Cu2Ga2Ge (space group P-3m1) was studied in MACE-MPA-0 (machine-learned potential), where its mean atomic volume equals 16.3 Å3/atom.

Within DFT (r2SCAN), CsInCl2 (space group C2/c, monoclinic) is found to have a mean atomic volume of 37.1 Å3/atom.

Within GFN1-xTB (tight binding), ZrS2 (space group Fd-3m) is found to have a mean atomic volume of 24.7 Å3/atom.

NaZnSeH (space group R-3m) was studied in PET-OMAD-S (machine-learned potential), where its mean atomic volume equals 18.1 Å3/atom.

V2Co3 (space group Immm, orthorhombic) (P = 12 GPa) was studied in DFT (PBEsol), where its mean atomic volume equals 10.5 Å3/atom.

Ba2Ag5YSe5S (space group Cm, monoclinic) was studied in r2SCAN+rVV10, where its mean atomic volume equals 24.9 Å3/atom.

Within hybrid DFT (HSE06), Ga4PNSb2 (space group Amm2, orthorhombic) is found to have a mean atomic volume of 21.7 Å3/atom.

NbNiPd (space group I4mm, tetragonal) was studied in hybrid DFT (HSE06), where its mean atomic volume equals 14.4 Å3/atom.